Simulation summary

- Ru(CH3C(O)CHC(CH2)O)(acac) adsorbed on Ru(10-11), acac: acetylacetonate: rev-vdW-DF2 shortest bond from adsorbate Ru to surface Ru 2.49 Å, shortest bond from adsorbate C to surface Ru 2.19 Å, shortest bond from adsorbate O to surface Ru 2.09 Å, longest C-C bond length within the adsorbate 1.52 Å, longest Ru-O bond length within the adsorbate 2.09 Å, longest C-O bond length within the adsorbate 1.40 Å
- pair of neutral Na and Nb atoms in vacuum, lowest electronic state found, unrestricted calculation: scalar-relativistic MP2 (remark: less sure, as one determinant describes the pair poorly; unlike r2SCAN's) net number of unpaired spins (2.2 Å apart) 4, net number of unpaired spins (2.4 Å apart) 4
- single Cu_Rh defect on a site 2.2 Å under the stepped (211) surface of Rh: RPBE on rescaled rev-vdW-DF2 geometries (remark: the same calculation in rev-vdW-DF2 missed its lab check on pure metals) substitution energy (Cu taken from solid Cu, Rh returned to solid Rh) 0.11 eV, segregation energy (from the like site 4.5 Å deep, negative if this site is favored) -0.26 eV
- (Gd, Si)-codoped Hf0.5Zr0.5O2 in the antipolar Pbca structure (6.25% and 3.12% cation substitution, respectively, with compensating vacancies at 1.56% of O sites), stress-free, Zr15Hf14Gd2SiO63 SQS supercell, one configuration: r2SCAN+rVV10 effective coordination number of Gd 6.8, mean bond length of Gd 2.301 Å, effective coordination number of Hf 6.7, mean bond length of Hf 2.135 Å, effective coordination number of Zr 6.6, mean bond length of Zr 2.138 Å
- GaN, Mn incorporated on the Ga sublattice, N↑ − N↓ equivalent to 3 μB at q = +1 and 4 μB at q = 0: HSE06 (remark: from an extrapolated curve; such barriers missed their lab check, and real ones can be far lower) classical capture barrier from the configuration-coordinate curves (electron capture at charge +1) 0.99 eV, classical capture barrier from the configuration-coordinate curves (hole capture at charge 0) 0.04 eV
- the reaction Al(CH3)2Cl* → Al(CH3)Cl* + CH3* on Cu(111): r2SCAN+rVV10//rev-vdW-DF2 (remark: the same calculation in rev-vdW-DF2 missed its lab check) activation barrier from the adsorbed reactant 0.45 eV, energy of the transition state relative to the gas-phase reactant -0.91 eV
- Si on C's site near the interface of SiO2 on 4H-SiC(1-100), 0.2 Å into the amorphous SiO2 from interface 1, at a site bonded to 1 O + 3 Si: r2SCAN (remark: one site in one model; a lower electronic state wasn't relaxed; includes a wider rearrangement of the stack; the same calculation in HSE06 missed its lab check) effective correlation energy U (charge +1) 0.56 eV
- C interstitial at the asymmetric Σ27 (1 -4 1)/(-11 -4 5) grain boundary in bcc Mo (θ = 35.4°), site 3 of 67, sorted from most to least stable with an ML potential, 0.79 solute atoms nm⁻²: LAK + Landauer transport (remark: the same calculation in r2SCAN missed its lab check on pure metals' clean boundaries) specific resistance added to the clean boundary's 0.016 fΩ m², specific resistance 1.01 fΩ m², mean electron reflection probability (incident from the (1 -4 1) grain) 54.7 %, mean electron reflection probability (incident from the (-11 -4 5) grain) 53.9 %, Landauer conductance per area 0.5367 ×10¹⁵ S/m²
- clean Si0.75Ge0.25(001)-2×1, strained to the lattice of Si (−1.0%), reaction SiH2Cl2(g) → SiHCl2* + H* (dissociative adsorption) at the two atoms of one dimer (bare Si and bare Si), 2.36 nm² cell: HSE06-D3(BJ)//r2SCAN+rVV10 (remark: r2SCAN+rVV10 missed its lab check on barriers; one random arrangement of the alloy) activation barrier (from the adsorbed state) 0.36 eV, transition-state energy (relative to the separated reactants) -0.22 eV, reverse barrier 2.34 eV, overall barrier (largest rise from any state to a later one) 0.36 eV
- gaseous HfCl(NMe2)3⁺, doublet, cation of: chlorotris(dimethylamido)hafnium: ωB97X-D3(BJ) Hf-Cl distance 2.349 Å, shortest Hf-N distance (center to ligand) 1.985 Å, longest Hf-N distance (center to ligand) 2.223 Å, smallest Cl-Hf-N angle 106 degrees, largest Cl-Hf-N angle 118 degrees, smallest N-Hf-N angle 99 degrees
- F-terminated amorphous HfO2 (6.7 F nm⁻²), reaction SiMe3(NMe2) → SiMe3* + NMe2* (SiMe3(NMe2) = (dimethylamino)trimethylsilane), in-plane cell area 1.19 nm²: r2SCAN+rVV10 (remark: one patch of a glass that a learned potential made; the slab has a lower form) Si-F distance at the transition state (a bond that the reaction forms) 1.95 Å, N-Hf distance at the transition state (a bond that the reaction forms) 2.33 Å, Si-N distance at the transition state (a bond that the reaction breaks) 2.01 Å, lower bound on the transition state's imaginary frequency 66 cm-1
- glassy SiO2, one N2 molecule, at the migration bottleneck of one glass model, inside a ring with 9 Si and 9 O members, centred 2.58 Å from the nearest atom before gas insertion, tightest contact 2.75 Å from guest N to host O: transition-state theory on r2SCAN+rVV10 (remark: not checked against measurements; a learned potential made the glass; uncertain by an order of magnitude or more) log10 of the permeability in mol/(m s Pa) (that cell's, dilute gas, 25 °C) -15.7, log10 of the permeability in mol/(m s Pa) (that cell's, dilute gas, 200 °C) -15.2, log10 of the permeability in mol/(m s Pa) (that cell's, dilute gas, 400 °C) -14.9, log10 of the permeability in mol/(m s Pa) (that cell's, dilute gas, 900 °C) -14.4
- an isolated pair of neutral B and Xe atoms, lowest electronic state found, classical scattering by the repulsive part of the potential, Xe striking B at rest, by laboratory energy: scalar-relativistic r2SCAN (remark: not checked against measurements) nuclear stopping cross section (at 1315 eV) 572 eV Å², nuclear stopping cross section (at 3944 eV) 909 eV Å², nuclear stopping cross section (at 13146 eV) 1360 eV Å², nuclear stopping cross section (at 39437 eV) 1700 eV Å²
- free-standing monolayer WSSe (Janus 2H): G0W0@r2SCAN calculated band gap 2.54 eV
- Ge(100)-p(2×2) (clean, buckled dimers), Mo atom (in ClMoO2; bonded to 2 O and Cl, and to 2 Ge of the surface) of the adsorbed product of the step MoO2Cl2 → MoO2Cl* + Cl*, adsorption density 0.78 nm⁻²: r2SCAN+rVV10 (remark: the product may have lower forms) shortest bond length Mo-O 1.68 Å, longest bond length Mo-O 1.84 Å, bond length Mo-Cl 2.26 Å, shortest bond length Mo-Ge (to the surface) 2.54 Å, longest bond length Mo-Ge (to the surface) 2.82 Å, height above the adsorbate-free surface's top heavy atom 0.9 Å
- 3C-SiC in F-43m, Li on C's site: r2SCAN with HSE06 band edges transition level above valence band (+2/+1) 1.63 eV, transition level below conduction band (+2/+1) 0.59 eV
- H-terminated Si(111) with one H per top-layer Si atom, etch step (*Si)SiH2F + HCl(g) → *SiH + SiH2ClF(g) (HCl breaking the last Si-Si back bond), 1.15 nm² slab cell: transition-state theory on ωB97M-V//r2SCAN+rVV10 (remark: r2SCAN+rVV10 missed its lab check on barriers) log10 of the rate of crossing the barrier in s⁻¹ (from the gas at 1 Torr, per free site, 25 °C) -18.3, log10 of the rate of crossing the barrier in s⁻¹ (from the gas at 1 Torr, per free site, 250 °C) -9.5, log10 of the rate of crossing the barrier in s⁻¹ (from the gas at 1 Torr, per free site, 600 °C) -4.7, log10 of the rate constant of crossing the barrier in s⁻¹ (from the adsorbed state, 25 °C) -12.2, log10 of the rate constant of crossing the barrier in s⁻¹ (from the adsorbed state, 250 °C) -2.1
- reaction Ni(acac)* → Ni* + acac* on Al/Ni-terminated NiAl(110) precovered with 12.8 Al per nm², 0.94 nm² cell, acac: acetylacetonate: rev-vdW-DF2 (remark: this method puts whole depositions too far uphill; an adsorbed state may be short-lived; the surface itself rearranges) reaction energy (each species adsorbed separately) -0.88 eV
- P42/nmc-phase HfO2(100) slab between two Si-terminated CoSi2(001) contacts held at the same potential, 8 cation planes thick, clamped to the polar phase's lattice, pseudocubic indices, fourfold axis in the plane along the polar phase's long axis, fluorite-type CoSi2 strained to fit the film, abrupt single-domain model: RPBE on r2SCAN+rVV10 geometries (remark: not checked against measurements; the electrode is strained by up to 5.6%; the film's middle turned polar) out-of-plane electric field in the film (magnitude) 0.0 MV/cm
- HfSiO4 in I41/amd, B on Hf's site, with the pure elements as reservoirs: r2SCAN with HSE06 band edges (remark: not checked against measurements) formation energy with Fermi level in mid gap 8.31 eV, most stable charge with Fermi level in mid gap -1 e
- initially bare Si0.5Ge0.5(100), with buckled dimers (p(2×2)), after adsorbing 6.5 HF per nm², removal of one surface atom as GeH2(g), 1.23 nm² slab cell: RPBE//r2SCAN+rVV10 (remark: not checked against measurements; a rebuilt layer, which a real surface needn't reach; an upper bound; one random arrangement of the alloy) removal energy (at the easiest site found, with any ligands taken from the surface) 1.93 eV
- a free-standing (111) film of 6 cation layers cut from monoclinic (P21/c) ZrO2, bare: PBEsol on r2SCAN+rVV10 geometries (remark: not checked against measurements) surface energy (mean of both faces) 1.3 J/m2, energy relative to the bulk monoclinic (P21/c) phase 329.9 meV per cation, magnitude of the difference between its faces' vacuum levels 0.00 eV
- the aqueous cleavage of the Si-N bond of Si(OH)3-NH2 (a cluster model of silicon nitride) by H3PO4, 1 further explicit water, etchant at 1 mol/L, associative path: ωB97M-V/SMD//B3LYP-D4 (remark: this method missed its lab check; ωB97M-V's Si-N barriers are far below those from measured etch rates) gas-phase electronic part of the Gibbs energy barrier at 25 °C 55.4 kJ/mol, continuum solvation part of the Gibbs energy barrier at 25 °C -12.3 kJ/mol, zero-point part of the Gibbs energy barrier at 25 °C -13.7 kJ/mol, thermal enthalpy part of the Gibbs energy barrier at 25 °C 2.7 kJ/mol, entropic (-TΔS) part of the Gibbs energy barrier at 25 °C -6.3 kJ/mol
- non-crystalline InGaZnO4, O atom (bonded to 1 In, 1 Ga and 2 Zn at 1.85 to 2.53 Å), undefected host, quenched structure no. 8: LAK on r2SCAN geometries (remark: such values missed their lab check; a learned potential made the glass) quadrupole coupling C_Q of ¹⁷O -2.64 MHz